Computed values

TaNbN2 [Imm2], neutral Nb vacancy, 36-atom cell, from the pure elements by GGA-PBEsol => E_f 4.03 eV
SnSiO4 [P-421m], neutral O vacancy (3-fold site), 24-atom cell, from the pure elements by LDA (remark: doubtful: it includes the strain energy of another functional's geometry) => E_f 4.54 eV
PtPd3Ge4 [Pm, #6], neutral germanium antisite on the platinum site (Ge_Pt), 32-atom cell, from the pure elements by PET-OMat-S (machine-learned potential) => E_f 2.20 eV
TaMo2ReS8 [Pmm2], neutral Mo interstitial, 24-atom cell, from the pure elements by MACE-MPA-0+D3(BJ) (machine-learned potential) => E_f 0.22 eV